First-principles data

crystal	space group	system	method	remark	result
Ti3SiO8	Cmmm	+1.2% shear strain between [010] and [100]	PBEsol	-	hole mass (harmonic mean over directions) 2.302 m_e; energy relative to the unstrained cell 0.233 meV/atom; shear stress 0.647 GPa
SnGePb	Imm2	-	PET-OMat-S (machine-learned potential)	-	formation energy 0.17 eV per atom
Pb₂HfTiO₆	No. 99	-	SevenNet-l3i5+D3(BJ) (machine-learned potential)	-	elastic constant C44 38.56 GPa; Poisson's ratio (Hill average) 0.314; longitudinal speed of sound in a polycrystal 4.657 km/s; transverse speed of sound in a polycrystal 2.426 km/s; elastic Debye temperature 339.2 K
TlI	-	2D slab	r²SCAN	doubtful: it includes the strain energy of another functional's geometry	formation energy -0.80 eV per atom